Simulation summary

Formula  Space group  System  Theory  Electron work function [eV]
Li2AgAu  Fm-3m  (331) surface  DFT (PBEsol)  3.53
W9N  Amm2  (100) surface  r2SCAN meta-GGA  5.71
YAlSi(11-20) surface  P63/mmc  -  r2SCAN meta-GGA  4.14
Zr5Zn4  I4/mmm  (219) surface  r2SCAN meta-GGA  3.82
Ru2B(111) surface  P42/mnm  -  r2SCAN meta-GGA  5.07
Ta2Nb2Re3(217) surface  I4/mmm  -  DFT (PBEsol)  4.10
TaOsP(101) surface  Pnma  -  r2SCAN meta-GGA  4.18
La2AlI3(0001) surface  P-3m1  -  r2SCAN meta-GGA  4.07
Li4ZnGa2(11-20) surface  R3m  -  r2SCAN meta-GGA  3.86
Mo3C2  Pmn21  (120) surface  r2SCAN meta-GGA  3.90
Co4PtGa5(100) surface  P4/m  -  r2SCAN meta-GGA  4.59
LaWB4(010) surface  Pbam  -  r2SCAN meta-GGA  3.38
TaSe3(10-1) surface  P21/m  -  r2SCAN+rVV10  5.22
ZnTi3N2  P63/mmc  (10-10) surface  r2SCAN meta-GGA  3.34
PdHgAs(116) surface  I4/mmm  -  DFT (PBEsol)  4.50
Ti3V2Sn3(10-11) surface  P63/mcm  -  r2SCAN meta-GGA  4.08
Pt4AsTe2(0001) surface  R3m  -  r2SCAN+D4  4.52
ScV2MoC3H(010) surface  C2/m  -  r2SCAN meta-GGA  3.67
L12 Mg3In(111) surface  Pm-3m  -  r2SCAN meta-GGA  3.79
Ag2MgGeTe4(01-12) surface  R-3m  -  r2SCAN+rVV10  5.28
Ta4NbRe3  P4/mmm  (110) surface  DFT (PBEsol)  4.66
Ni3Sn-type Ti3In(10-10) surface  -  -  DFT (PBEsol)  4.22
Hf2IrAl3(11-20) surface  P63/mmc  -  DFT (PBEsol)  4.11
NbZn2Ga(112) surface  P42/mmc  -  r2SCAN meta-GGA  4.58
ZrPd2  I4/mmm  (112) surface  r2SCAN meta-GGA  3.88
Hf2Zr2CuAu(102) surface  P4/mmm  -  r2SCAN meta-GGA  3.92
L12 PtCu3(110) surface  -  -  r2SCAN meta-GGA  4.71
ScHf4C5(001) surface  I4/m  -  r2SCAN meta-GGA  4.44
NaAl4W3Re4O27(110) surface  Pmc21  -  r2SCAN meta-GGA  5.18
tetragonal Mo5Si3(321) surface  I4/mcm  -  r2SCAN meta-GGA  4.39
LiTi2Te4  P-3m1  (0001) surface  r2SCAN+rVV10  4.99
Nb2CN  P63/mmc  (10-10) surface  r2SCAN meta-GGA  3.48